DFT results

At the PBEsol+DMFT at 600 K with a fixed double counting, paramagnetic level, CoPd4B [C2/m] (double counting: fixed, bands: pbesol, kelvin: 600) shows a DMFT gap in the paramagnetic phase of 0.0 eV, a m*/m_band (DMFT) of 3.40, a linear specific-heat coefficient γ (DMFT, per f.u.) of 45.0 mJ/(mol K²), a DMFT long-time local moment along one axis in the paramagnetic state, maximum over sites of 1.30 μB and a maximum root-mean-square z component of the instantaneous local moment in DMFT of 1.74 μB.

At the HSE06+D3 level, CrP2N5 [P21/c] shows a calculated bandgap energy of 2.62 eV.

According to DFT-r2SCAN, monoclinic MgCdSi [Pm] has a crystal density of 4.36 g cm⁻³, an energy above the lowest-energy combination of other phases of 73 meV per atom, a cohesive energy Ec of 2.51 eV per atom and an electronic DOS g(EF) of 0.23 per eV per atom.

According to r2SCAN+rVV10, rhombohedral Bi2GeSe4 [R-3m] has a volume of 27.0 Å^3/atom.

At the DFT-HSE06 level, Rb3AgO [Pm-3m] shows a calculated minimum direct energy gap of 1.07 eV.

At the DFT-r2SCAN level, orthorhombic Cr2CoP3 [Pnma] shows a maximum atomic magnetic moment μ_max of 1.88 μB, a Js of 0.00 T, an absolute spin polarisation at the Fermi level of 0.00 % and a lowest energy among non-FM spin configurations, referenced to FM of -18 meV per magnetic atom.

According to DFT-r2SCAN, orthorhombic Ba5(BO3)3Br [C2221] has a crystal density of 4.96 g cm⁻³, an energy above the lowest-energy combination of other phases of -3 meV per atom and a cohesive energy Ec of 6.10 eV per atom.

According to r2SCAN+rVV10, Ru2SiO7 [C2221] has a crystal density of 5.09 g cm⁻³ and a cohesive energy Ec of 5.42 eV per atom.